Computed values

formula & symmetry & functional & density of states within about 0.4 eV of the Fermi level [states/eV per atom] & spin polarisation near the Fermi level [%] & largest spin moment on one atom [μB] \\
\hline
Sc2CrPt9 & P4/mmm & DFT (PBEsol) & 0.788 & 34.49 & 2.608 \\